{"compound": "oxygen vacancy complexed with NH in the vicinity of the SiO2/InGaZnO4 interface (both amorphous, model 2)", "system": "1.2 Å into the a-InGaZnO4 from interface 1", "method": "DFT (r2SCAN)", "remark": "one site in one model; the defect moves or rebonds away from this site; a nearby site is lower; a lower structure may be missing; not checked against measurements", "energy cost of removing the bound NH as a free radical when ε_F lies at the valence band maximum (VBM) of amorphous InGaZnO4 [eV]": 2.27, "E_bind relative to a free NH radical (E_F = E_V + E_g/2 in amorphous InGaZnO4, positive if exothermic) [eV]": 3.78, "BE w.r.t. free NH radical (E_F at amorphous InGaZnO4 CB minimum, positive = bound) [eV]": 5.29}